First-principles data

We ran r²SCAN on Cu4HgCdS4 in C2 and found that its net spin moment is 0.00 μB/atom.

We ran VASP (PBEsol, Makov-Payne) on a fourfold-coordinated vacancy in polar HfO2 at Δμ(O) = −2 eV (remark: Fermi level 2 eV below the conduction edge) and found that its ΔEf is 3.72 eV.

We ran r²SCAN on the AgPd2Ba(0001) surface in R-3m and found that its workfunction is 2.53 eV.

We ran r²SCAN on the La2RbH2S2(01-15) surface in P-3m1 and found that its surface formation energy is 0.42 J/m2.

We ran r2SCAN+rVV10 on Au3Ag4Pd2 in C2/m and found that its net spin moment is 0.00 μB/atom.

When Al2Tc2GeSi in C2 is calculated with r²SCAN, the cell volume per atom is 13.7 Å3/atom.

We ran r²SCAN on interstitial H in Zr3Pd4 in R-3 and found that its H binding energy (one added atom) is 0.09 eV, its effective volume of one added hydrogen atom is 2.4 Å³ and its Δμ_tot of the cell upon incorporation of a single H atom is 0.00 μ_B.

When InHfAu2 in Fm-3m is calculated with PBE, the computed E_gap is 0.00 eV.

When Sr2SnP2 in Pnma is calculated with r2SCAN+rVV10, the net spin moment is 0.00 μB/atom.

We ran r²SCAN on NbO2Br in Ama2 and found that its net spin moment is 0.00 μB/atom.

When SnS grown in a hydrogen ambient (10^−2.5 bar, 700 °C, anion share 1) with Tl at a doping level of 10^20.42 cm⁻³ and given a post-growth anneal at 275 °C is calculated with our DFT code (r2SCAN) (remark: hydrogen from H2 or its compound with the anion, whichever gives it the lower chemical potential), the log10 of the free hole concentration p in cm⁻³ is 20.54, the log10 of the compensating charge density in cm⁻³ is 17.23 and the dopant chemical potential relative to saturation is -0.0934 eV.

We ran r2SCAN+rVV10 on AlGaS3 in Cmc2_1 and found that its mass per unit volume is 3.28 g cm⁻³ and its atomization energy per atom is 4.24 eV per atom.

When the NiPrSi(110) surface in I4_1md (no spin) is calculated with r²SCAN, the surface formation energy is 1.32 J/m2.

We ran r²SCAN on SrBeS2 in I-42d and found that its net spin moment is 0.00 μB/atom.

When WSe2 with 35% WS2, doped with 10^19 cm⁻³ Ta, grown at 900 °C with anion share 0.6 is calculated with VASP (PBEsol with hybrid band edges) (remark: in holes, at the solubility limit), the log10 of the doping limit in cm⁻³ is 20.58.

When SiC: 4H-SiC with 3 C and 1 O added, and 2 Si removed, structure b513d5 is calculated with r²SCAN, the energy relative to the starting structure is -7.58 eV.

We ran r2SCAN+rVV10 on MoSi2-type PdZr2 in I4/mmm and found that its formation enthalpy is -0.49 eV per atom.

When Rh3Sb2Te6 in R-3 is calculated with r²SCAN, the net spin moment is 0.00 μB/atom.

We ran r²SCAN on IrHf2 in I4/mcm and found that its formation enthalpy is -0.76 eV per atom.

When Rh3SrB2 in P6/mmm is calculated with PBE, the mass per unit volume is 8.45 g cm⁻³, the energy relative to competing phases is -3 meV per atom, the atomization energy per atom is 5.76 eV per atom and the electronic density of states at the Fermi level N(EF) is 0.22 per eV per atom.

We ran our DFT code (PBEsol) on Si: the Si(001) surface with 1 B, 2 Cl and 2 H added, structure 67096c and found that its energy relative to the starting structure is 0.52 eV.

We ran r2SCAN+D4 on CdSb2O4 in Pbcn and found that its net spin moment is 0.00 μB/atom.

We ran PBE on Rh11Nb in P-62m and found that its formation enthalpy is -0.14 eV per atom.

We ran RPBE on the (111) surface of LaRu3C in Pm-3m and found that its RPBE adsorption energy of N is -1.46 eV.